Computed values

* spinel cadmium indate (Fd-3m): HSE06@PBE calculated maximum bandgap in the neighbourhood of the Fermi energy 2.284 eV, calculated HOMO-LUMO gap 2.284 eV
* ordered ScGa0.5Al0.5O3 (R3): PBE0 calculated maximum bandgap in the neighbourhood of the Fermi energy 6.898 eV, calculated HOMO-LUMO gap 6.898 eV
* rhombohedral potassium niobate (R3m): HSE06@PBE calculated maximum bandgap in the neighbourhood of the Fermi energy 4.267 eV, calculated HOMO-LUMO gap 4.267 eV
* Al2B3N5 (Cm), neutral vacant N site (VN) (site 5 of 5), 30 atoms/cell: HSEsol calculated maximum bandgap in the neighbourhood of the Fermi energy 1.544 eV, calculated HOMO-LUMO gap 1.001 eV, total magnetization of the cell 1 μ_B, largest local spin magnetic moment μ_spin 0.144 μ_B
* ordered In0.75Ga0.25Te0.25Se0.75 (P3m1), S atom occupying a Se lattice site (SSe) (site 3 of 3), substitution level 1/12: PBE+D3(BJ) calculated maximum bandgap in the neighbourhood of the Fermi energy 0.294 eV, calculated HOMO-LUMO gap 0.294 eV
* β-sodium disulfide: HSE06@PBE calculated maximum bandgap in the neighbourhood of the Fermi energy 2.303 eV, calculated HOMO-LUMO gap 2.303 eV
* hexagonal lanthanum oxide, P atom occupying an O lattice site (PO) (6-fold site), doped at 1 in 18, biaxially strained by +1.5% in the (0001) plane: PBE+D3(BJ) calculated maximum bandgap in the neighbourhood of the Fermi energy 2.305 eV, calculated HOMO-LUMO gap 0.000 eV; vs expt.: undoped La2O3 (P-3m1): band gap = 6.0 eV (approximate)
* KPd2O3 (R-3m): HSE06 hybrid DFT calculated maximum bandgap in the neighbourhood of the Fermi energy 1.827 eV, calculated HOMO-LUMO gap 1.827 eV
* HfSnO4 (Cmmm): PW91 calculated maximum bandgap in the neighbourhood of the Fermi energy 1.767 eV, calculated HOMO-LUMO gap 1.767 eV
* tungsten disulfide, free-standing 2D crystal: HSE06 hybrid DFT calculated maximum bandgap in the neighbourhood of the Fermi energy 2.402 eV, calculated HOMO-LUMO gap 2.402 eV
* matlockite-type BaFCl (P4/nmm), Br substituting for Cl, 1 in 8: DFT (PBE) calculated maximum bandgap in the neighbourhood of the Fermi energy 5.322 eV, calculated HOMO-LUMO gap 5.322 eV
* ordered Sn0.75Ge0.25O2 (Immm), F atom occupying an O lattice site (FO) (site 3 of 3), substitution level 1/16: DFT (PBEsol) calculated maximum bandgap in the neighbourhood of the Fermi energy 0.514 eV, calculated HOMO-LUMO gap 0.000 eV